Simulation summary

Compound; Space group; Functional; Result; lab value
Li2ErYTe4; R-3m; rev-vdW-DF2; D_calc 5.79 g/cm^3; -
Cs8Cu7Cl16; Immm; r2SCAN; "D_calc 3.25 g/cm^3; energy relative to competing phases 18 meV/atom; E_coh per atom 3.22 eV/atom"; -
CoO2; Pnma; r2SCAN+rVV10; "D_calc 5.62 g/cm^3; E_coh per atom 4.72 eV/atom; total DOS at the Fermi energy 0.076 per eV per atom"; -
BeCN2; P21/c; r2SCAN; "D_calc 2.70 g/cm^3; energy relative to competing phases -80 meV/atom; E_coh per atom 5.84 eV/atom"; -
cubic CaAuBi; -; r2SCAN; "D_calc 8.99 g/cm^3; energy relative to competing phases -118 meV/atom; E_coh per atom 3.41 eV/atom; total DOS at the Fermi energy 0.09 per eV per atom"; -
Ti2NiP2; Pmc21; PBEsol; "D_calc 5.24 g/cm^3; total DOS at the Fermi energy 0.57 per eV per atom"; -
Na2PbCl4; I4/mmm; r2SCAN+rVV10; "D_calc 3.56 g/cm^3; energy relative to competing phases 60 meV/atom; E_coh per atom 3.31 eV/atom"; -
Ra2VSi2O7Cl; P4bm; r2SCAN+U; "D_calc 5.73 g/cm^3; energy relative to competing phases 8 meV/atom"; -
lithium disilicate; P-4; r2SCAN; "D_calc 2.35 g/cm^3; energy relative to competing phases 79 meV/atom; E_coh per atom 5.72 eV/atom"; Li2Si2O5 (phase not stated): density 2.45 g/cm³ (single crystal)
Nd3Pt3Bi4; R3m; r2SCAN; "D_calc 10.99 g/cm^3; energy relative to competing phases 187 meV/atom; total DOS at the Fermi energy 0.61 per eV per atom"; -
SrRe2Ge2; I4/mmm; r2SCAN; "D_calc 10.44 g/cm^3; energy relative to competing phases 262 meV/atom; E_coh per atom 5.01 eV/atom; total DOS at the Fermi energy 0.64 per eV per atom"; -
selenium(IV) oxide; Ama2; r2SCAN; "D_calc 4.16 g/cm^3; energy relative to competing phases 11 meV/atom; E_coh per atom 3.43 eV/atom"; SeO2 (downeyite, P42/mbc): density 4.15 g/cm³
MnCo4Ni; P-6; r2SCAN; "D_calc 8.71 g/cm^3; energy relative to competing phases 164 meV/atom; E_coh per atom 4.40 eV/atom; total DOS at the Fermi energy 1.21 per eV per atom"; -
(C6H2O2Cl2)(Br2); P-1; r2SCAN+D4; D_calc 2.33 g/cm^3; -
LaAuO2; Pbcm; r2SCAN; "D_calc 8.28 g/cm^3; energy relative to competing phases 126 meV/atom; E_coh per atom 5.56 eV/atom"; -
SrTi(PO4)2; C2/m; r2SCAN; "D_calc 3.48 g/cm^3; energy relative to competing phases -7 meV/atom; E_coh per atom 5.95 eV/atom"; SrTi(PO4)2 (C2/c): density 3.492 g/cm³ (single crystal, 298 K, X-ray density, single-crystal X-ray diffraction)
CrO(OH); P212121; r2SCAN+U+rVV10; D_calc 4.58 g/cm^3; CrO(OH) (bracewellite, Pnma): density 4.47 g/cm³ (single crystal)
MnHfO3; R3c; r2SCAN+U; "D_calc 7.76 g/cm^3; energy relative to competing phases 15 meV/atom"; -
CsAgO2; Cmcm; r2SCAN; "D_calc 4.68 g/cm^3; energy relative to competing phases -39 meV/atom; E_coh per atom 3.07 eV/atom"; -
RbTl5S3; Cm; r2SCAN+rVV10; "D_calc 7.31 g/cm^3; E_coh per atom 2.99 eV/atom"; -
Li3V2O5; P21/m; r2SCAN+U; D_calc 3.87 g/cm^3; -
K2NbSbO6; Fm-3m; PBE; "D_calc 4.97 g/cm^3; E_coh per atom 5.03 eV/atom"; -
HoCo2B2; I4/mmm; PBE; "D_calc 8.66 g/cm^3; energy relative to competing phases -53 meV/atom; total DOS at the Fermi energy 0.30 per eV per atom"; -
TlBa2TaO6; R-3; r2SCAN; "D_calc 8.39 g/cm^3; energy relative to competing phases -38 meV/atom; E_coh per atom 5.79 eV/atom"; -